rhombohedral BaNi4O8 (R-3m)
functional: r²SCAN+U
elastic shear modulus: 46 GPa
tensile modulus: 118 GPa